First-principles data

diamond cubic Si [Fd-3m], interstitial Ta, net spin 3 μB at charge +2 and 2 μB at charge +1 / HISS (remark: the spin is unsure; such barriers missed their lab check, and real ones can be far lower) / Marcus activation energy for electron capture by the defect in charge state +2 2.00 eV / classical barrier for hole capture at charge state +1 (configuration-coordinate diagram) 0.48 eV / ΔE_b for h⁺ capture (Marcus), initial charge state +1 0.44 eV
m-hafnia, point defect Au(Hf), spin-polarized, total moment 1 μB at charge state +2 and 0 μB at charge state +1 / HSE06 (remark: the host also self-traps holes; from an extrapolated curve; such barriers missed their lab check, and real ones can be far lower) / ΔE_b for h⁺ capture (Marcus), initial charge state +1 0.15 eV